Calculated properties

## C (space group Fd-3m), in shear on (110) along [1-10], other stresses relaxed
RPBE results
true (Cauchy) shear stress when sheared by 21%: 89.9 GPa
true (Cauchy) shear stress when sheared by 24.5%: 101.7 GPa
true (Cauchy) shear stress when sheared by 28%: 111.1 GPa
true (Cauchy) shear stress when sheared by 31.5%: 118.4 GPa
true (Cauchy) shear stress when sheared by 35%: 123.7 GPa
true (Cauchy) shear stress when sheared by 38.5%: 126.6 GPa

## GaAs (space group F-43m), under a constant hydrostatic pressure of 8 GPa, in shear on (111) along [11-2], other stresses relaxed, stress and strain counted from the hydrostatic state
DFT-PBEsol results
true (Cauchy) shear stress when sheared by 1.4%: 0.49 GPa
true (Cauchy) shear stress when sheared by 3.5%: 1.18 GPa
true (Cauchy) shear stress when sheared by 7%: 2.18 GPa
true (Cauchy) shear stress when sheared by 10.5%: 2.99 GPa
true (Cauchy) shear stress when sheared by 14%: 3.62 GPa
true (Cauchy) shear stress when sheared by 17.5%: 4.01 GPa

## Al$_2$O$_3$ (space group R-3c), corundum-type structure, in shear on (01-12) along [0-111], other stresses relaxed
DFT-PBEsol results
true (Cauchy) shear stress when sheared by 18.8%: 29.5 GPa
true (Cauchy) shear stress when sheared by 19.2%: 29.3 GPa
true (Cauchy) shear stress when sheared by 20.1%: 28.6 GPa
true (Cauchy) shear stress when sheared by 21%: 15.8 GPa

## AlNi (space group Pm-3m), in shear on (112) along [-1-11], other stresses relaxed
DFT-r2SCAN results
true (Cauchy) shear stress when sheared by 21%: 6.28 GPa
true (Cauchy) shear stress when sheared by 24.5%: 6.91 GPa
true (Cauchy) shear stress when sheared by 28%: 7.29 GPa
true (Cauchy) shear stress when sheared by 31.5%: 7.91 GPa
true (Cauchy) shear stress when sheared by 35%: 8.11 GPa
true (Cauchy) shear stress when sheared by 38.5%: 8.38 GPa

## W (space group Im-3m), in shear on (110) along [1-11], other stresses relaxed
RPBE results
true (Cauchy) shear stress when sheared by 19.2%: 16.7 GPa
true (Cauchy) shear stress when sheared by 21%: 16.3 GPa

## SiC (space group P6$_3$mc), 4H polytype, in shear on (10-10) along [0001], other stresses relaxed
DFT-PBEsol results
true (Cauchy) shear stress when sheared by 21%: 28.9 GPa
true (Cauchy) shear stress when sheared by 24.5%: 31.6 GPa
true (Cauchy) shear stress when sheared by 26.2%: 32.2 GPa
true (Cauchy) shear stress when sheared by 26.7%: 32.3 GPa
true (Cauchy) shear stress when sheared by 27.1%: 32.4 GPa
true (Cauchy) shear stress when sheared by 27.6%: 31.8 GPa

## Rh (space group Fm-3m), under a constant hydrostatic pressure of 4 GPa, in shear on (111) along [11-2], other stresses relaxed, stress and strain counted from the hydrostatic state
RPBE results
true (Cauchy) shear stress when sheared by 1.4%: 1.84 GPa
true (Cauchy) shear stress when sheared by 3.5%: 4.43 GPa
true (Cauchy) shear stress when sheared by 7%: 8.10 GPa
true (Cauchy) shear stress when sheared by 10.5%: 10.6 GPa
true (Cauchy) shear stress when sheared by 12.2%: 11.4 GPa
true (Cauchy) shear stress when sheared by 14%: 11.8 GPa

## NbLiO$_3$ (space group R3c), LiNbO3-type structure, in shear on (01-12) along [0-111], other stresses relaxed
DFT-PBEsol results
true (Cauchy) shear stress when sheared by 17.5%: 10.0 GPa
true (Cauchy) shear stress when sheared by 21%: 5.58 GPa

## AlN (space group P6$_3$mc), ordered alloy with zinc at a site fraction x = 1/8 on the aluminum sublattice, wurtzite structure, neutral Al7ZnN8 cell of symmetry P3m1, in shear on (10-10) along [-12-10], other stresses relaxed
DFT-r2SCAN results
true (Cauchy) shear stress when sheared by 21%: 16.7 GPa
true (Cauchy) shear stress when sheared by 23.3%: 17.0 GPa
true (Cauchy) shear stress when sheared by 24.5%: 17.0 GPa
true (Cauchy) shear stress when sheared by 26.2%: 16.4 GPa
true (Cauchy) shear stress when sheared by 28%: 14.2 GPa

## GaN (space group P6$_3$mc), wurtzite structure, in shear on (10-10) along [-12-10], other stresses relaxed
DFT-r2SCAN results
true (Cauchy) shear stress when sheared by 1.4%: 1.56 GPa
true (Cauchy) shear stress when sheared by 3.5%: 3.95 GPa
true (Cauchy) shear stress when sheared by 7%: 7.82 GPa
true (Cauchy) shear stress when sheared by 10.5%: 11.3 GPa
true (Cauchy) shear stress when sheared by 14%: 14.4 GPa
true (Cauchy) shear stress when sheared by 17.5%: 17.0 GPa

## InP (space group F-43m), under a constant hydrostatic tension of 2 GPa, in shear on (111) along [11-2], other stresses relaxed, stress and strain counted from the hydrostatic state
RPBE results
true (Cauchy) shear stress when sheared by 21%: 3.59 GPa
true (Cauchy) shear stress when sheared by 24.5%: 3.92 GPa
true (Cauchy) shear stress when sheared by 28%: 4.20 GPa
true (Cauchy) shear stress when sheared by 31.5%: 4.42 GPa
true (Cauchy) shear stress when sheared by 35%: 4.61 GPa
true (Cauchy) shear stress when sheared by 38.5%: 4.75 GPa

## TaN (space group P-6m2), WC-type structure, under a constant hydrostatic pressure of 4 GPa, in shear on (0001) along [1-100], other stresses relaxed, stress and strain counted from the hydrostatic state
RPBE results
true (Cauchy) shear stress when sheared by 1.4%: 3.26 GPa
true (Cauchy) shear stress when sheared by 3.5%: 8.09 GPa
true (Cauchy) shear stress when sheared by 7%: 15.7 GPa
true (Cauchy) shear stress when sheared by 10.5%: 22.1 GPa
true (Cauchy) shear stress when sheared by 12.2%: 24.5 GPa
true (Cauchy) shear stress when sheared by 14%: 25.9 GPa

## Pt (space group Fm-3m), in shear on (111) along [1-10], other stresses relaxed
DFT-r2SCAN results
remark: a lower, probably false magnetic state was set aside; so low a stress is rough, and there may be a later peak; sensitive to the electronic smearing
true (Cauchy) shear stress when sheared by 1.4%: 0.60 GPa
true (Cauchy) shear stress when sheared by 2.4%: 0.97 GPa
true (Cauchy) shear stress when sheared by 3%: 1.10 GPa
true (Cauchy) shear stress when sheared by 3.5%: 1.20 GPa
true (Cauchy) shear stress when sheared by 4.4%: 1.25 GPa
true (Cauchy) shear stress when sheared by 5.2%: 1.20 GPa

## Ge (space group Fd-3m), ordered alloy with Si on 1 of 2 Ge sites, neutral GeSi cell of symmetry F-43m, in shear on (111) along [11-2], other stresses relaxed
DFT-PBEsol results
true (Cauchy) shear stress when sheared by 35%: 5.42 GPa

## SiO$_2$ (space group P3$_1$21), α-quartz structure, in shear on (0001) along [-12-10], other stresses relaxed
DFT-PBEsol results
remark: the structure may change to another form before the highest stress; the indices depend on the axes' setting, which may be turned 180° about c from the usual one; past the first instability in r2SCAN
true (Cauchy) shear stress when sheared by 18.4%: 9.23 GPa
true (Cauchy) shear stress when sheared by 18.8%: 9.55 GPa
true (Cauchy) shear stress when sheared by 19.2%: 9.72 GPa
true (Cauchy) shear stress when sheared by 20.1%: 10.3 GPa
true (Cauchy) shear stress when sheared by 21%: 10.6 GPa
true (Cauchy) shear stress when sheared by 23.8%: 11.6 GPa

## Ta (space group Im-3m), in shear on (110) along [001], other stresses relaxed
DFT-r2SCAN results
remark: past the first instability in r2SCAN
true (Cauchy) shear stress when sheared by 17.5%: 10.3 GPa
true (Cauchy) shear stress when sheared by 21%: 12.3 GPa
true (Cauchy) shear stress when sheared by 24.5%: 14.2 GPa
true (Cauchy) shear stress when sheared by 28%: 15.7 GPa
true (Cauchy) shear stress when sheared by 31.5%: 15.8 GPa
true (Cauchy) shear stress when sheared by 35%: 15.7 GPa

## Cu (space group Fm-3m), in shear on (110) along [1-10], other stresses relaxed
RPBE results
true (Cauchy) shear stress when sheared by 1.4%: 0.34 GPa
true (Cauchy) shear stress when sheared by 3.5%: 0.82 GPa
true (Cauchy) shear stress when sheared by 7%: 1.50 GPa
true (Cauchy) shear stress when sheared by 10.5%: 1.95 GPa
true (Cauchy) shear stress when sheared by 11.4%: 2.01 GPa
true (Cauchy) shear stress when sheared by 12.2%: 2.06 GPa

## AlAs (space group F-43m), in shear on (111) along [11-2], other stresses relaxed
RPBE results
true (Cauchy) shear stress when sheared by 21%: 4.61 GPa
true (Cauchy) shear stress when sheared by 24.5%: 5.00 GPa
true (Cauchy) shear stress when sheared by 28%: 5.31 GPa
true (Cauchy) shear stress when sheared by 31.5%: 5.52 GPa
true (Cauchy) shear stress when sheared by 35%: 5.59 GPa
true (Cauchy) shear stress when sheared by 38.5%: 5.59 GPa

## Si (space group Fd-3m), ordered alloy with tellurium at a site fraction x = 1/16 on the silicon sublattice, neutral Si15Te cell of symmetry F-43m, in shear on (111) along [11-2], other stresses relaxed
DFT-PBEsol results
remark: the structure may change to another form before the highest stress
true (Cauchy) shear stress when sheared by 6.1%: 1.55 GPa
true (Cauchy) shear stress when sheared by 6.6%: 1.66 GPa
true (Cauchy) shear stress when sheared by 7%: 1.78 GPa
true (Cauchy) shear stress when sheared by 10.5%: 2.56 GPa
true (Cauchy) shear stress when sheared by 12.2%: 2.75 GPa

## Pd (space group Fm-3m), in shear on (111) along [11-2], other stresses relaxed
RPBE results
true (Cauchy) shear stress when sheared by 19%: 1.68 GPa
true (Cauchy) shear stress when sheared by 21%: 1.63 GPa
true (Cauchy) shear stress when sheared by 24.5%: 1.36 GPa

## PtAl2 (space group Fm-3m), fluorite-type structure, in shear on (001) along [100], other stresses relaxed
DFT-r2SCAN results
remark: past the first instability in r2SCAN
true (Cauchy) shear stress when sheared by 9.6%: 3.46 GPa
true (Cauchy) shear stress when sheared by 10.5%: 3.41 GPa
true (Cauchy) shear stress when sheared by 14%: 1.83 GPa

## Fe (space group Im-3m), in shear on (112) along [-1-11], other stresses relaxed
RPBE results
remark: functionals differ widely for this metal
true (Cauchy) shear stress when sheared by 1.4%: 0.90 GPa
true (Cauchy) shear stress when sheared by 3.5%: 2.09 GPa
true (Cauchy) shear stress when sheared by 7%: 3.63 GPa
true (Cauchy) shear stress when sheared by 10.5%: 4.88 GPa
true (Cauchy) shear stress when sheared by 12.2%: 5.27 GPa
true (Cauchy) shear stress when sheared by 14%: 5.28 GPa

## HfO$_2$ (space group P2$_1$/c), baddeleyite structure, axes a < b < c, β = 100°, in shear on (101) along [010], other stresses relaxed
DFT-PBEsol results
true (Cauchy) shear stress when sheared by 18.4%: 13.0 GPa

## ZnO (space group P6$_3$mc), wurtzite structure, in shear on (0001) along [1-100], other stresses relaxed
DFT-PBEsol results
true (Cauchy) shear stress when sheared by 1.4%: 0.51 GPa
true (Cauchy) shear stress when sheared by 3.5%: 1.26 GPa
true (Cauchy) shear stress when sheared by 7%: 2.49 GPa
true (Cauchy) shear stress when sheared by 10.5%: 3.65 GPa
true (Cauchy) shear stress when sheared by 14%: 4.73 GPa
true (Cauchy) shear stress when sheared by 17.5%: 5.68 GPa

## MgO (space group Fm-3m), in shear on (110) along [1-10], other stresses relaxed
RPBE results
remark: past the first instability in r2SCAN
true (Cauchy) shear stress when sheared by 17.5%: 10.4 GPa
true (Cauchy) shear stress when sheared by 21%: 11.1 GPa
true (Cauchy) shear stress when sheared by 24.5%: 11.4 GPa
true (Cauchy) shear stress when sheared by 28%: 11.3 GPa
true (Cauchy) shear stress when sheared by 31.5%: 10.9 GPa

## Au (space group Fm-3m), in shear on (001) along [100], other stresses relaxed
DFT-PBEsol results
remark: so low a stress is rough, and there may be a later peak
true (Cauchy) shear stress when sheared by 8.8%: 1.25 GPa
true (Cauchy) shear stress when sheared by 10.5%: 1.08 GPa

## Nb (space group Im-3m), in shear on (112) along [-1-11], other stresses relaxed
RPBE results
true (Cauchy) shear stress when sheared by 19.2%: 5.92 GPa
true (Cauchy) shear stress when sheared by 21%: 5.98 GPa
true (Cauchy) shear stress when sheared by 22.8%: 5.80 GPa
true (Cauchy) shear stress when sheared by 24.5%: 5.33 GPa

## CaF$_2$ (space group Fm-3m), fluorite-type structure, in shear on (111) along [11-2], other stresses relaxed
DFT-PBEsol results
remark: past the first instability in r2SCAN
true (Cauchy) shear stress when sheared by 28%: 7.46 GPa

## CoSi2 (space group Fm-3m), fluorite-type structure, in shear on (001) along [100], other stresses relaxed
RPBE results
remark: past the first instability in r2SCAN
true (Cauchy) shear stress when sheared by 10.5%: 6.25 GPa
true (Cauchy) shear stress when sheared by 12.2%: 6.53 GPa
true (Cauchy) shear stress when sheared by 13.1%: 6.54 GPa
true (Cauchy) shear stress when sheared by 14%: 6.57 GPa
true (Cauchy) shear stress when sheared by 17.5%: 7.49 GPa
true (Cauchy) shear stress when sheared by 21%: 8.98 GPa

## Al (space group Fm-3m), in shear on (111) along [-1-12], other stresses relaxed
DFT-PBEsol results
remark: past the first instability in r2SCAN
true (Cauchy) shear stress when sheared by 17.5%: 4.98 GPa
true (Cauchy) shear stress when sheared by 21%: 5.29 GPa
true (Cauchy) shear stress when sheared by 22.7%: 5.30 GPa
true (Cauchy) shear stress when sheared by 24.5%: 5.28 GPa
true (Cauchy) shear stress when sheared by 28%: 5.06 GPa

## Si$_3$N$_4$ (space group P6$_3$/m), β-Si3N4-type structure, in shear on (01-10) along [2-1-10], other stresses relaxed
RPBE results
true (Cauchy) shear stress when sheared by 1.4%: 1.55 GPa
true (Cauchy) shear stress when sheared by 3.5%: 3.90 GPa
true (Cauchy) shear stress when sheared by 7%: 7.82 GPa
true (Cauchy) shear stress when sheared by 10.5%: 11.7 GPa
true (Cauchy) shear stress when sheared by 14%: 15.2 GPa
true (Cauchy) shear stress when sheared by 17.5%: 18.2 GPa

## Ti (space group P63/mmc), in shear on (0001) along [2-1-10], other stresses relaxed
DFT-PBEsol results
remark: in r2SCAN the structure is unstable, or nearly so, even before it's strained; sensitive to the electronic smearing
true (Cauchy) shear stress when sheared by 1.4%: 0.59 GPa
true (Cauchy) shear stress when sheared by 3.5%: 1.45 GPa
true (Cauchy) shear stress when sheared by 7%: 2.78 GPa
true (Cauchy) shear stress when sheared by 10.5%: 3.89 GPa
true (Cauchy) shear stress when sheared by 14%: 4.72 GPa
true (Cauchy) shear stress when sheared by 17.5%: 5.11 GPa